* O vacancy near the amorphous SiO₂/β-Ga₂O₃(2̄01) interface, site with 3 Ga nearest neighbours, 0.9 Å into β-Ga₂O₃ from interface 2: r2SCAN (remark: one site in one model; shallow levels aren't counted) favoured charge state q at EF = E_VBM of β-Ga₂O₃ 2 e, equilibrium charge state for EF at EC of β-Ga₂O₃ 0.00 e
* O vacancy with 2 N in place of 2 O beside it near the interface of amorphous Al2O3 on β-Ga2O3(-201), 1.1 Å into the a-Al₂O₃ from interface 1: r2SCAN (remark: one site in one model; shallow levels aren't counted; involves a charge at which two N have bonded as N2 or its anion; the defect moves or rebonds away from this site; includes a wider rearrangement of the stack) favoured charge state q at EF = E_VBM of β-Ga₂O₃ 2 e, equilibrium charge state for EF at EC of β-Ga₂O₃ 0.00 e